DFT results

Calculations on Co on Hf's site in monoclinic HfO2 in P21/c (net spin 4 μB at charge -1 and 3 μB at charge -2) with DD-r²SCAN (remark: the host also self-traps holes; such barriers missed their lab check, and real ones can be far lower) yield a Marcus capture barrier (hole capture at charge -2) of 0.57 eV.